* Ni$_3$CoTe$_8$ (space group R$\bar{3}$): r²SCAN density 8.076 g/cm³, mean distance to the nearest neighbour 2.596 Å, lattice constant a 8.974 Å, lattice constant c 11.11 Å, mean distance from Ni to its 6 nearest neighbours 2.640 Å, mean distance from Co to its 6 nearest neighbours 2.581 Å
* AlInSc$_2$N$_4$ (space group Cmmm): LDA computed band gap 0.82 eV